Computed values

Crystal, Symmetry, System, Functional, Remark, Result, measured
Ti₂Ni₂GeSi (100), Pmn2₁, 5.5 Å film, DFT-LDA, -, surface energy 2.8 J/m^2, -
CrNiSe2, P-3m1, "N substituting for Se, 1 in 18", DFT (PBEsol), -, substitution energy 0.9 eV, -
GeS2, P42/nmc, "sheet, 3 layers", HSE06@PBE, -, ionization energy 6.3 eV, -
Sc₂TaNbO₈, Immm, -, DFT (PBEsol), -, calculated VBM–CBM gap 2.3 eV, -
CuAl, P6̄m2, "Pb_{Cu} center, 1 in 18", AM05, -, density of states within about 0.4 eV of the Fermi energy 0.324 states/eV per atom, -
ordered Cs₀.₅Na₀.₅F (112̄0), R3̄m, 9.5 Å film, vdW-DF-cx, -, CBM depth below vacuum 1.4 eV, -
Au, Fm-3m, "(001) surface, 4.2 Å film", DFT (PBE), -, WF 5.4 eV, "work function = 5.47 eV (fcc, single crystal, (001) face)"
ScZnAlO₄ (112̄0), R3m, 4.8 Å film, DFT (PBE), doubtful: it includes the strain energy of another functional's geometry, surface energy 1.2 J/m^2, -
In₃P₂Sb, P3m1, "neutral P_{In} center (next to 4 P), 24-atom cell", SCAN, -, calculated ε(lowest unoccupied) − ε(highest occupied) 0.000 eV, -
Hf3ZrN4, Imm2, -, DFT (PBE), -, density of states within about 0.2 eV of the Fermi energy 0.254 states/eV per atom, -
SnHf2TiO8, P3m1, -, MACE-MPA-0+D3(BJ) (machine-learned potential), doubtful: the cell and its end members may not have kept one structure, SnHf₃O₈–SnTi₃O₈ mixing energy (P3m1 endmembers as reference) -7.674 meV/atom, -
ordered BaSe₀.₇₅S₁.₂₅, P1, "Cl_{S} center (site 4 of 5), 1 in 15", r2SCAN+rVV10, doubtful: it includes the strain energy of another functional's geometry, substitution energy -1.0 eV, -